First-principles data

- Zr2SnS2Se4 (#156), with the lattice vectors of Zr2TiS2Se4: HSE06+D3(BJ) theoretical smallest direct gap 1.483 eV
- SrCaTi2SnO8 (#8): LAK (remark: doubtful: it includes the strain energy of another functional's geometry) formation energy -3.10 eV per atom
- LaNiPdAs2 (F222): HISS+SOC theoretical band gap 0.00 eV
- Hf3S2Se3Te (#156): rVV10 (remark: without LO-TO splitting) highest zone-center phonon frequency 286 cm⁻¹
- CaAl2As2 (R-3m): PET-OMAD-S (machine-learned potential) bulk modulus 59 GPa
- NbS2F2 (#2): r²SCAN mean electron effective mass 2.19 electron masses
- KN3 (R-3m): LDA formation energy -0.59 eV per atom [lab value: KN3 (I4/mcm): formation enthalpy = -1.4 kJ/mol (298 K)]
- Ga4P3As (#156): HISS theoretical band gap 2.16 eV [lab value: GaP0.75As0.25 (alloy, F-43m): band gap = 2.12 eV (300 K, indirect, single-crystal epitaxial film, optical measurement)]
- Zr3IrGa5 (P-62m): PBEsol formation energy -0.71 eV per atom
- CaGeIn4O8 (#160): PBEsol+D3(BJ) theoretical smallest direct gap 1.676 eV
- CuGaC4P4 (P-43m): r2SCAN+D3(BJ)-ATM mean electron effective mass 1.36 electron masses
- MgAgVO4 (#82): HSE06 volume 15.6 Å³ per atom
- Mg2Al2S3Te2 (#164): r²SCAN (remark: doubtful: it includes the strain energy of another functional's geometry) formation energy -1.17 eV per atom
- LaTaN2O (#46): r²SCAN hole mass (harmonic mean over directions) 1.466 m_e, shear modulus (Hill average) 96.71 GPa, Young's modulus (Hill average) 249.4 GPa, Poisson's ratio (Hill average) 0.289, longitudinal speed of sound in a polycrystal 5.986 km/s
- W2GaSi3 (#99): mBEEF formation energy -0.16 eV per atom
- RbSr2TlI6 (#146): r²SCAN formation energy -1.80 eV per atom